Calculated properties

We ran DFT-LDA on CoNiSi4 [R-3m] and found that its N(E) within ~0.4 eV of E<sub>F</sub> is 0.193 states/eV per atom.
When Ge<sub>5</sub>Sn<sub>7</sub> [Cm] is calculated with DFT (r2SCAN), the N(E) within ~0.4 eV of E<sub>F</sub> is 0.104 states/eV per atom.
We ran DFT (PBEsol) on neutral interstitial arsenic in In<sub>3</sub>NAs<sub>2</sub> [P3m1] (24-atom host supercell) and found that its N(E) within ~0.4 eV of E<sub>F</sub> is 0.224 states/eV per atom.
When a neutral gallium vacancy in SrGa<sub>2</sub> (strontium digallide) [P6/mmm] (24-atom host supercell) is calculated with DFT (r2SCAN), the N(E) within ~0.4 eV of E<sub>F</sub> is 0.402 states/eV per atom.